| formula | case | theory | Ru–O distance in the transition state, breaking bond [Å] | TS imaginary mode frequency with a frozen slab (absolute value) [cm^-1] | net adsorbate charge at the transition state from Bader analysis [e] | ZPE difference between transition state and initial state [eV] |
|---|---|---|---|---|---|---|
| reaction RuO(cymene)* → Ru(cymene)* + O* on Ru(0001) | cymene: p-cymene | rev-vdW-DF2 | 2.50 | 91 | -0.45 | -0.03 |